Calculated properties

[DFT-r2SCAN] NiMo3B3 (Cmcm): volume = 10 Å³/atom
[r2SCAN+D4] HgSbAs (R3m): volume = 30 Å³/atom
[r2SCAN+rVV10] LiLa2FeO6 (R-3): volume = 11 Å³/atom
[DFT-r2SCAN] HgAg2SiSe2S2 (C2): volume = 24 Å³/atom